The reaction N-H* + Cu(acac)2 → N-Cu(acac)* + Hacac (first ligand exchange) on β-Si3N4(0001) terminated with 6.0 NH2 and 6.0 NH groups per nm² (lateral cell area of 1.50 nm²) was studied in HSE06-D3(BJ)//r2SCAN+rVV10 (remark: not checked against measurements), where its precursor-state adsorption energy before reaction (negative = bound) equals -1.19 eV, its energy of reaction between isolated reactants and isolated products equals 0.29 eV, its reaction energy at the most stable site found, from separated reactants to separated products equals -0.11 eV, its E_rxn with the gaseous product still adsorbed, relative to the separated reactants equals -0.34 eV and its energy needed to release the adsorbed product into the gas phase equals 0.63 eV.
Within rev-vdW-DF2, the band of the O-H stretch of OH bonded to Hf (one mode per cell) at the reacting site before the step O-H* + InMe3 → O-InMe2* + CH4 on hydroxylated monoclinic HfO2(-111), with 2.3 terminal OH and 2.3 bridging OH per nm² (1.3 nm² cell) (remark: not checked against measurements) is found to have an IIR per cell (E ⊥ surface) of 12 km/mol.
the reaction of InCl2F with HCl to form InCl3 and HF in the gas phase was studied in ωB97X-D3(BJ), where its ΔSr(T = 298 K, P = 1 bar) equals -13.3 J/(mol K) and its ΔZPE of reaction equals 4.9 kJ/mol.
Within RPBE//r2SCAN+rVV10, the ligand transfer F* + AlCl2(CH3) → Cl* + AlFCl(CH3), which hands Cl to a top Zr atom (originally bonded to 5 F and 3 O) on fluorinated m-ZrO2(-111), F areal density 18.0 × 10¹⁴ cm⁻² (A = 1.33 nm² per surface cell) (remark: r2SCAN+rVV10 missed its lab check on barriers; a higher saddle may lie on the way; the barrier may be largely the molecule's release from another site; the starting site has a lower form; the surface is metastable, as it has a lower form) is found to have a forward activation barrier starting from the adsorbed reactant of 0.26 eV, an apparent activation barrier relative to the separated reactants of 0.24 eV and an ETS − E_products(ads) of 0.06 eV.
Within r2SCAN+rVV10, the reaction Hf(CF3COO)4* → Hf vacancy + Hf(CF3COO)4(g) at a top Hf atom (originally bonded to 6 F) on HfF4(100) (1.52 nm² cell) (remark: not checked against measurements; a state may be metastable) is found to have an etch product desorption energy of 4.63 eV.
interstitially incorporated Fe in amorphous Al2O3 (ground-state site in each structural model, averaged over models) was studied in PBEsol on r2SCAN geometries (remark: not checked against measurements; a learned potential made the glass), where its transition level ε(+3/+2) measured from the VBM equals 0.51 eV, its transition level ε(+2/+1) measured from the VBM equals 2.40 eV, its transition level ε(+1/0) measured from the VBM equals 3.13 eV and its transition level ε(0/-1) measured from the VBM equals 3.37 eV.
NO adsorbed on the Ru(0001) surface with 1.9 preadsorbed Cp ligands per nm² (lateral cell area: 1.59 nm²) was studied in RPBE//rev-vdW-DF2 (remark: the same calculation in rev-vdW-DF2 missed its lab check on clean surfaces; the clean surface's cell may differ in width), where its change in adsorbate binding energy from the clean surface (positive = weakened, negative = strengthened) equals -0.03 eV.
the aqueous cleavage of the Si-N bond of SiF3-N(SiH3)2 (a cluster model of silicon nitride) by H3PO4 (2 further explicit waters, etchant at 1 mol/L, associative path) was studied in PBE0-D3(BJ)/SMD//B3LYP-D4 (remark: this method missed its lab check; in ωB97M-V/SMD it lies below a neighboring minimum, so is no barrier from that side), where its Gibbs free energy of the second transition state (H transfer) relative to the separated reactants at 25 °C equals 18.5 kJ/mol.
Within r2SCAN+rVV10, the reaction Si-H* + Fe(iPr-amd)2 → Si-Fe(iPr-amd)* + HiPr-amd (ligand exchange on a hydrogen-ended surface; iPr-amd = N,N'-diisopropylacetamidinato) on H-saturated Si(100)-(2×1) dimer surface, one H per dimer atom (lateral cell area of 1.18 nm²) (remark: not checked against measurements; crowded by its periodic images) is found to have a surface reaction barrier from the adsorbed reactant, E_act of 0.60 eV, a relative energy of the transition state (zero = separated reactants) of -0.29 eV and a barrier for the back reaction of the adsorbed products of 0.78 eV.
Within optB88-vdW//rev-vdW-DF2, the Si3H8* → SiH3SiHSiH3* + H* step on NiSi(111) with Ni/Si termination and a dmap precoverage of 1.9 nm⁻² (1.54 nm² cell, dmap: 1-dimethylamino-2-propoxide) (remark: the same calculation in rev-vdW-DF2 missed its lab check on clean surfaces' barriers; the layer has a lower arrangement that the search missed; any barrier to entering the layer is left out) is found to have an Ea,app (from the gas-phase reactant) of -0.63 eV.
The etch step *TaOCl + *Cl → TaOCl2(g) (the Ta is an adatom, and takes Cl from the terrace) on Ta(110) with 3.3 Cl per nm² on its terrace (1.23 nm² cell) was studied in rev-vdW-DF2//r2SCAN+rVV10 (remark: not checked against measurements; a higher saddle may lie on the way), where its reaction barrier equals 0.82 eV and its ETS − E_products(ads) equals 0.15 eV.
Within HSE06 ΔSCF on r2SCAN geometries, a pair made of a P-on-Ge substitution and an Al-on-Ge substitution in hexagonal germania (charge 0, atom: P with 4 O at 1.50 to 1.56 Å, part of the defect) (remark: such values missed their lab check, which had only other elements) is found to have a P 2p BE shift referenced to the phosphorus-on-germanium defect with charge +1 of -0.90 eV.
Within r2SCAN with half a core hole, an O atom (neighbours Ga at 1.84 Å (which has 4 O), Ga at 1.86 Å (5 O), In at 2.22 Å (6 O)) in non-crystalline In–Ga–Zn oxide with [In]:[Ga]:[Zn] = 1:3:2 (no defects, quench #8, broadening = 1 eV, energy calibrated to expt. ZnO peak) (remark: not checked against measurements; a learned potential made the glass) is found to have an O K-edge XAS peak cross-section (1st of 4 peaks) of 1.05 Mb, an O K-edge absorption cross section at the 2nd of 4 peaks of 0.95 Mb, a photoabsorption cross-section σ at the 3rd of 4 O K-edge peaks of 1.04 Mb and a maximum cross-section of the 4th of 4 peaks in the O K-edge absorption spectrum of 0.53 Mb.
Within DD-PBE0 on HSE06 geometries, a pair made of an O-site vacancy and a Si-on-Y substitution in cubic yttria (charge +2, spin 1/2, on the Y site with 6 O at a mean 2.28 Å, about C1 symmetry, nucleus: Y with 5 O at 2.19 to 2.46 Å, with the most spin) (remark: hardly checked against measurements for such a metal; the orbital term is left out, and may be large; the isotropic part lacks core polarization) is found to have a ⁸⁹Y Fermi contact coupling a_iso of -84.2 MHz and an A_dip(⁸⁹Y) (A∥ = A_iso + 2A_dip) of -6.11 MHz.
Within ωB97M-V/SMD//B3LYP-D4 with no outer waters and a literature proton hydration energy, the protolytic equilibrium [Fe(C10H13N2O8)(H2O)] ⇌ [Fe(C10H12N2O8)(H2O)]⁻ + H⁺ in aqueous medium (ligand, in any protonation state: ethylenediaminetetraacetate) (remark: this method missed its lab check; the method's mean absolute error on like measurements is 4.1 log units) is found to have an acid dissociation constant (pKa) at 25 °C of -4.2 and a standard reaction Gibbs energy at 25 °C of -24.1 kJ/mol.
Within r2SCAN+rVV10, the reaction AlMe2* → AlMe* + Me* (further dissociation; following AlMe3 → AlMe2* + Me*; the grafted Al is bonded to two O of the surface) on clean TiO2 anatase (101) (lateral cell area of 1.16 nm²) is found to have a R(C-Ti) in the transition-state geometry, new bond of 2.13 Å, a R(Al-C) in the transition-state geometry, bond broken of 2.82 Å and a lower bound on the imaginary frequency of the transition state of 117 cm-1.
Within DD-RSH-CAM, Na on Al's site in Ga3AlP4 (space group P-43m) (an ordered alloy) is found to have a zero-phonon energy for electron capture at a centre of charge -1 of 1.47 eV, a structural relaxation energy after a defect of charge -1 captures an electron of 0.30 eV, a mean energy of the phonons coupled to electron capture by a center of charge -1 of 27 meV, a lower-bound Huang-Rhys factor for capture of an electron by the defect with charge -1 of 11.1, a classical barrier for nonradiative electron capture in the -1 charge state of 1.12 eV and a vertical emission energy for radiative electron capture by the -1 state of 1.16 eV.
Within PBEsol, As_{i} diffusion in rhombohedral LAO (space group R-3c, No. 167) (path: the lowest for long-range travel, charge -1) (remark: rough, as the host's stress is far from linear; depends on the cell's size; a rival form or path lies close; not checked against measurements) is found to have a ΔP_min, lowest principal value of the transition-state elastic dipole tensor less the orientational average of the ground-state one (P > 0 for expansion) of -1.3 eV, an intermediate principal component of the activation elastic dipole, saddle point minus orientation-averaged ground state (positive if it expands the crystal) of 13.0 eV and a maximum eigenvalue of the elastic dipole difference P_saddle − ⟨Pgs⟩, with ⟨ ⟩ the average over orientations (positive = expansive) of 14.9 eV.
F_i defect in amorphous In-Ga-Zn oxide, cation ratio In:Ga:Zn = 1:4:1 (q = -1, fluoride, d(F–Ga) = 1.88 Å, d(F–In) = 2.18 Å) was studied in r2SCAN (remark: a learned potential made the glass), where its highest harmonic vibrational frequency of the defect atoms (host fixed) equals 459 cm-1 and its q_Bader of that F equals -0.79 e.
Within DD-RSH-CAM, a Pb-on-Zn substitution in zinc-blende ZnSe (space group F-43m, No. 216) is found to have a PL FWHM (300 K, electron capture, initial charge +1) of 0.33 eV.
The reaction O-BEt2* + NH3 → O-BEt(NH2)* + C2H6 (co-reactant's ligand exchange; following O-H* + BEt3 → O-BEt2* + C2H6; the grafted B is bonded to one O of the surface) on hydroxylated α-cristobalite SiO2(101) (single silanols, 4.9 OH/nm²) (lateral cell size 1.63 nm²) was studied in r2SCAN+rVV10 (remark: not checked against measurements), where its energy of adsorption of the unreacted species (exothermic taken as negative) equals -0.89 eV, its E(separated products) − E(separated reactants) equals -1.21 eV, its reaction energy from separated reactants to separated products at the most favorable site found equals -1.32 eV, its net energy change for adsorption plus surface reaction, starting from separated reactants and excluding product desorption equals -1.19 eV and its energy change on desorption of the product molecule (adsorbed → gas) equals -0.02 eV.
A Ga atom (bonded to 5 O at 1.84 to 2.15 Å) in amorphous In-Ga-Zn oxide (In:Ga:Zn = 2:3:1) (defect-free, quenched sample 5) was studied in LAK on r2SCAN geometries (remark: such values missed their lab check; a learned potential made the glass), where its ⁷¹Ga quadrupole coupling C_Q (eQV_zz/h) equals -21.9 MHz.
An ordered monolayer of the carboxylic acid C7HF5O2 (R-COOH → RCOO* + ½ H2, R = pentafluorophenyl) on clean nickel (111) surface (coverage 3.21 molecules nm⁻², 2 per surface cell) was studied in r2SCAN+rVV10 on rev-vdW-DF2 geometries (remark: not checked against measurements), where its reaction energy per molecule relative to the uncoated surface and gas-phase molecules (negative = favorable) equals -1.70 eV and its bare-surface work function Φ0 equals 5.01 eV.
SiH3CH3 adsorbed on Ru/Si-terminated CsCl-type RuSi(110) precovered with 6.2 CO per nm² (lateral cell area: 0.97 nm²) was studied in rev-vdW-DF2 (remark: this method missed its lab check on clean surfaces; it may split as it lands), where its E_ads (negative if bound) equals -1.08 eV and its change in adsorbate binding energy from the clean surface (positive = weakened, negative = strengthened) equals 0.57 eV.
Within r2SCAN+rVV10, a shorted capacitor of polar (Pca21) Hf0.5Zr0.5O2 (001) between Nb(110) electrodes (8 cation planes thick, ordered alloy, bcc Nb strained to fit the film, abrupt single-domain model, polarization counted from cubic fluorite, polarized from bottom to top, with one O moved from the film's outermost layer into the electrode at the bottom interface, one per 79 Å², neutral cell, planes counted from the interface that the polarization points away from) (remark: not checked against measurements) is found to have a local density of states at the Fermi energy in cation plane 7 of 0.017 per eV per cation and a local density of states at the Fermi energy in cation plane 8 of 0.24 per eV per cation.
Within DD-PBE0 on HSE06 geometries, a Fe-on-Si substitution in β-silicon carbide (3C polytype, charge 0, spin 2, about C3v symmetry, nucleus: Fe with 4 C at 1.97 to 1.99 Å, part of the defect and with the most spin) (remark: transition-metal guests' couplings missed their lab check; may be spin-contaminated; the orbital term is left out, and may be large) is found to have an A_iso(⁵⁷Fe) of -8.98 MHz and a ⁵⁷Fe dipolar hyperfine parameter A_dip (A∥ = A_iso + 2A_dip) of -2.57 MHz.
Mn migration by the interstitial mechanism in MoP (space group P-6m2) was studied in PBEsol on r2SCAN geometries, where its magnetic moment of Mn at the transition state equals 1.29 μB.
Within HSE06//r2SCAN+rVV10, the reaction O(g) → O(surface) on Ge(111), with one Cl on each top Ge atom, after adsorbing 1.6 O per nm² (1.25 nm² cell) (remark: r2SCAN+rVV10 missed its lab check on metals; a rebuilt layer, which a real surface needn't reach) is found to have an average ΔE of reaction over the coverage range from zero to the present coverage of -4.36 eV.
the gas-phase dipolar dissociation e⁻ + Cr(C2H4)(CO)5 → Cr(CO)5⁻ + C2H4⁺ + e⁻ was studied in B2GP-PLYP-D3(BJ)//ωB97X-D3(BJ) (remark: not checked against measurements; spin-contaminated), where its thermodynamic energy threshold E_thr at 0 K equals 9.85 eV.
Br_{i} diffusion in trigonal Ni-Al compound Ni2Al3 (space group P-3m1, No. 164) (Br replacing Ni at rest, the Ni atom expelled, D along [001] (slowest direction)) was studied in RPBE + harmonic transition-state theory on rescaled r2SCAN geometries and vibrations (remark: not checked against measurements; the lowest interstitial has a host atom off its site, which may take a high barrier to reach; one saddle of the network is mostly a move of host atoms, with an assumed prefactor; most of the impurity would be trapped at vacancies, so a measured diffusivity would be lower; reaching this path from the most stable site may cost more), where its common logarithm of the diffusion constant in m² s⁻¹ at 100 °C equals -39.6, its common logarithm of the diffusion constant in m² s⁻¹ at 400 °C equals -24.6, its common logarithm of the diffusion constant in m² s⁻¹ at 800 °C equals -17.6, its diffusion Ea (local Arrhenius slope, 400 °C) equals 2.50 eV and its common logarithm of the diffusion frequency factor D₀ in m²/s at 400 °C equals -5.9.
Within DD-RSH-CAM, a Ga-on-Mg substitution in cubic ordered Mg0.75Cd0.25Te (space group P-43m, No. 215) (chemically ordered alloy) (remark: spin-orbit coupling matters here, and is left out; a charge may not be stable; this method missed its lab check) is found to have a transition level ε(+1/0) measured from the VBM of 2.53 eV, a transition level ε(+1/0) measured down from the CBM of 0.82 eV, a transition level ε(0/-1) measured from the VBM of 2.55 eV and a transition level ε(0/-1) measured down from the CBM of 0.81 eV.
Within r2SCAN molecular dynamics, a recoiling O atom in Si2N2O (sinoite structure, axes c < b < a, bonded to 2 Si, 200-atom cell at 0 K, kicked about 3° off [001], 79° from pointing at a bonded neighbour, on a line that passes 0.2 Å from the O atom 4.8 Å ahead, one trajectory after a recoil of 17.2 eV) (remark: may be off, as a trajectory didn't conserve energy well) is found to have a recoil atom displacement after 3.12 fs of 0.45 Å, a recoil atom displacement after 3.91 fs of 0.56 Å, a recoil atom displacement after 5.48 fs of 0.78 Å, a recoil atom displacement after 8.71 fs of 1.20 Å, a recoil atom displacement after 12.22 fs of 1.59 Å and a recoil atom displacement after 18.81 fs of 2.14 Å.